First-principles data

LDA gives a baddeleyite-type scandium oxide fluoride(010) slab (7.7 Å film) a conduction band minimum below the vacuum level of 1.3 eV.
mBEEF predicts that an AuAsTe(010) slab in Pnma (9.0 Å film) has a conduction band minimum below the vacuum level of 5.0 eV.
PBEsol predicts that the (100) surface of Mg2Zn3S4Se in I-4m2 (5.8 Å film) has a conduction band minimum below the vacuum level of 3.6 eV.
PBEsol predicts that a CdHg₄SeTe₄(010) slab in Imm2 (6.8 Å film) has a conduction band minimum below the vacuum level of 4.4 eV.
HISS predicts that the (11-20) surface of SrHOI in P63mc (4.2 Å film) has a conduction band minimum below the vacuum level of 1.8 eV.
PBEsol gives a Cd₂ZnSeTe₂(100) slab in I4̄m2 (8.8 Å film) a conduction band minimum below the vacuum level of 4.0 eV.
r2SCAN+rVV10 predicts that the (100) surface of PbB2Se4 in I422 (14.8 Å film) has a conduction band minimum below the vacuum level of 3.8 eV.
HSE06 predicts that a GaAlAsSb(010) slab in Pmm2 (6.3 Å film) has a conduction band minimum below the vacuum level of 4.7 eV.
r²SCAN gives the (100) surface of GeSi3 in Pmmn (5.8 Å film, hydrogen-capped) a conduction band minimum below the vacuum level of 3.2 eV.
r²SCAN predicts that a K₂PdS₂(010) slab in Cmc2₁ (22.9 Å film) has a conduction band minimum below the vacuum level of 2.9 eV.
r2SCAN+D3(BJ)-ATM gives a NaTaN₂(110) slab in I4̄2d (15.0 Å film) a conduction band minimum below the vacuum level of 2.7 eV.
revTPSS gives an Ag₂SiSe₃(100) slab in Cmc2₁ (6.0 Å film) a conduction band minimum below the vacuum level of 3.8 eV.
r²SCAN gives the (001) surface of SrGeSe3 in C2/m (14.1 Å film) a conduction band minimum below the vacuum level of 3.4 eV.
r2SCAN+rVV10 gives a BaMnP₂Se₈(112̄0) slab in P3̄ (9.1 Å film) a conduction band minimum below the vacuum level of 5.3 eV.
HSE06 predicts that a Cd₂OS(110) slab in I4̄2d (7.7 Å film) has a conduction band minimum below the vacuum level of 4.3 eV.
HSE06 predicts that a (001)-oriented film of HfSnO₄ (about 10 Å thick (on the ordered crystal's own axes)) has a conduction band minimum below the vacuum level of 3.9 eV.